Computed values

r2SCAN+rVV10 run on O vacancy near the interface of amorphous SiO2 on single-layer MoS2, a-SiO2 side, 7.3 Å from interface 2, site with 2 Si nearest neighbors (remark: one site in one model; one charge is only metastable; the same calculation in HSE06 missed its lab check) finished: transition level above valence band of monolayer MoS2 (+1/0) = -1.27 eV
RPBE-D3//r2SCAN+rVV10 run on SiH3(NMe2) adsorbed on α-cristobalite SiO2(101) with 4.9 OCH3 per nm², coverage 0.61 per nm², reacted: split into SiH3 (on O) and C3H9N (with CH3 from the surface, unbound), 1 Si-N bond opened (remark: not checked against measurements; other products may be lower) finished: reactive adsorption energy from the gas (negative if exothermic) = -1.50 eV
a collision-limit estimate on PBE0-D3(BJ) run on gas-phase reaction W(CO)5(CNMe) → W(CO)5 + CNMe, CNMe: methyl isocyanide (remark: not checked against measurements) finished: log10 of an upper bound on the high-pressure rate constant in s⁻¹ (200 °C) = -6.3, log10 of an upper bound on the high-pressure rate constant in s⁻¹ (300 °C) = -2.0, log10 of an upper bound on the high-pressure rate constant in s⁻¹ (400 °C) = 0.9
r2SCAN+rVV10 run on bare AlN(10-10), Ru atom (bonded to 5 C, and to 2 N and 2 Al of the surface) of adsorbed RuCp2 (with a ligand detached from its metal), coverage 1.08 per nm² (remark: partly dissociated, with a bond stretched by over 18%) finished: shortest bond length Ru-C = 2.14 Å, longest bond length Ru-C = 2.17 Å, bond length Ru-N (to the surface) = 2.30 Å, bond length Ru-Al (to the surface) = 2.66 Å, height above the adsorbate-free surface's top heavy atom = 1.7 Å